First-principles data

| Crystal | System | Method | Remark | Bader charge of C (ground state) [e] | Bader charge of C (with the core hole, counting its charge) [e] | Adsorbate's gain of Bader electrons with the core hole (which overstates the charge transfer) |
|---|---|---|---|---|---|---|
| SiO₂(101) (α-cristobalite, single SiOH: 4.9 nm⁻²) | C atom (in C4H8O; bonded to H, O and C, and to O of the surface) of reacted butanal (turned into C4H9O2 (with OH from the slab, on Si)), coverage 0.61 per nm² | r2SCAN on r2SCAN+rVV10 geometries | other products may be lower | 1.06 | -0.04 | 0.63 |